Y3Cu2Zn4 (space group C2/m)
functional: DFT-PBEsol
lowest optical phonon at the zone centre (negative if imaginary): 27.33 cm⁻¹

Cu3Pd3Pt (space group No. 148)
functional: r2SCAN+D3(BJ)
calculated band gap: 0.0 eV

Sc4SbP2S (space group Cmmm)
functional: vdW-DF3-opt2
volume: 20 Å³/atom

L12 Al3Zr, neutral zirconium antisite on the aluminum site, 32 atoms/cell
functional: N12
density of states within about 0.4 eV of the Fermi level: 0.422 states/eV per atom

ZnAl2O4 spinel (space group Fd-3m)
functional: DD-r2SCANH
calculated widest gap near the Fermi level: 7.749 eV
calculated gap between filled and empty levels: 7.749 eV

In8P7As (space group No. 47), germanium dopant on an indium site (site 1 of 4), 1 in every 16 substituted
functional: DFT-r2SCAN
density of states within about 0.4 eV of the Fermi level: 0.438 states/eV per atom

BaN6 (space group No. 11), (010) surface, film thickness 4.3 Å
functional: DFT-HSE06
surface energy: 0.2 J/m2

V9Te5Se3 (space group P1)
functional: MACE-MPA-0 (machine-learned potential)
volume: 20 Å³/atom

Cu4Au5Mg (space group No. 123), (110) surface, film thickness 9.0 Å
functional: DFT-PBEsol
work function: 4.9 eV

Ge4S2SeTe (space group No. 160), (11-20) surface, film thickness 5.9 Å
functional: DFT-PBEsol
surface energy: 0.4 J/m2

BiAs3 (space group No. 166)
functional: v2-sregTM
density of states within about 0.2 eV of the Fermi level: 0.128 states/eV per atom

HfTi3C2 (space group P-3m1), neutral Ti vacancy, 36-atom cell
functional: DFT-r2SCAN
density of states within about 0.4 eV of the Fermi level: 0.719 states/eV per atom

RhCo5Ni (space group R3m)
functional: PET-OMat-S (machine-learned potential)
lowest optical phonon at the zone centre (negative if imaginary): 63.35 cm⁻¹

BaRh2GaAs (space group I4mm), P substituting for As, 1 in 5
functional: optPBE-vdW
remark: doubtful: it includes the strain energy of another functional's geometry
substitution energy: -0.5 eV

rock salt CrN (space group No. 225), magnesium dopant on a chromium site, 1 in every 16 substituted
functional: optB86b-vdW
remark: not the ground state
density of states within about 0.4 eV of the Fermi level: 0.969 states/eV per atom
spin polarisation near the Fermi level: 49.21 %
largest spin moment on one atom: 1.975 μB

TiTe (space group No. 129), sheet, 1-layer
functional: MS-B86bl
density of states within about 0.2 eV of the Fermi level: 0.814 states/eV per atom

La2PoH4 (space group No. 166), neutral hydrogen-site vacancy (10-fold site), 49 atoms/cell
functional: DFT-PBEsol
calculated gap between filled and empty levels: 0.444 eV

HgAg2GeSSe3 (space group No. 8), (010) surface, film thickness 8.3 Å
functional: DFT-HSE06
mean distance to the nearest neighbour: 2.392 Å
distance between the film's outermost nuclei: 8.407 Å
shortest distance between two atoms: 2.243 Å

AgAuZr2 (space group No. 123)
functional: PET-OMat-S (machine-learned potential)
remark: without LO-TO splitting
top optical phonon: 153 cm-1

Cu4AgPt3 (space group No. 25)
functional: optPBE-vdW
energy of formation: -0.1 eV/atom

AuLiC2 (space group No. 187), (11-20) surface, film thickness 5.6 Å
functional: DFT-PBEsol
electron affinity: 4.4 eV

Ba3Si2GeO9 (space group No. 166)
functional: DFT-PBEsol
elastic Debye temperature: 532.5 K

SnGa3Cu4La2 (space group No. 21), silicon dopant on a gallium site (5-fold site), 1 in every 9 substituted
functional: N12
density of states within about 0.4 eV of the Fermi level: 0.533 states/eV per atom

CoSn4 (space group Ccce)
functional: WC
remark: doubtful
density of states within about 0.4 eV of the Fermi level: 0.531 states/eV per atom

SrZnSi (space group P63/mmc), neutral C interstitial, 24-atom cell
functional: DFT-PBEsol
remark: doubtful: the average over energy may be far from the value at the Fermi level itself, and can even change the other way
density of states within about 0.4 eV of the Fermi level: 0.296 states/eV per atom

Pt8Fe2Mn (space group No. 12)
functional: DFT-HSE06
net moment: 1.3 μB/atom

Fe3Ge2 (space group No. 166), (10-11) surface, film thickness 4.2 Å
functional: DFT-r2SCAN
density of states within about 0.2 eV of the Fermi level: 0.507 states/eV per atom
spin polarisation near the Fermi level: -19.69 %
largest spin moment on one atom: 2.959 μB

NbIrCu4 (space group F-43m), Ru substituting for Cu, 1 in 16
functional: r2SCAN+rVV10
substitution energy: 1.1 eV

SrBe2PAs (space group I4mm), (100) surface, 7.4 Å film
functional: DFT-HSE06
remark: doubtful: the cells may differ in a second way, such as a distortion that only some of them made, so their differences needn't come from the stated change
calculated smallest direct gap: 1.478 eV

AlNbO4 (space group P2/c), (001) surface, 9.7 Å film
functional: TASK
electron affinity: 3.1 eV

BaRhIrSn2 (space group P4/nmm), neutral Sn-on-Rh antisite, 30-atom cell, from the pure elements
functional: r2SCAN+SOC
remark: doubtful: it includes the strain energy of another functional's geometry
defect formation energy: 1.1 eV

Ca8Sb5Te (space group No. 82), tin dopant on an antimony site (site 1 of 2), 1 in every 10 substituted
functional: BEEF-vdW
remark: doubtful: it includes the strain energy of another functional's geometry
substitution energy: 1.3 eV